First-principles data

* carbon dioxide (P42/mnm), under an applied pressure of 1 GPa: DFT (LDA) electron effective mass 2.47 m_e